aqueous-phase [CrCl₂(OH)₂(H₂O)₂]−, octahedral, quartet
functional: B3LYP-D4/C-PCM with no outer waters
minimum bond length r_min(Cr–Cl): 2.397 Å
d_max(Cr–Cl): 2.402 Å
length of the Cr–O(H) bond: 1.903 Å
shortest Cr–O(aqua) bond length: 2.146 Å
longest Cr–water bond distance: 2.166 Å